{"formula": "Cs2 S4 Sc1 Y1", "sg": "P-3m1", "xc": "HSE06 hybrid DFT", "calculated band gap E_g [eV]": 2.89}